DFT results

MS-PBEl predicts that the Mg-Rh-Zn compound MgRh2Zn2 in P4/mbm has a density of states within about 0.2 eV of the Fermi level of 0.343 states/eV per atom. LDA+U predicts that a sheet of MnSeF in P3m1 (4 layers) has a calculated band gap of 0.00 eV.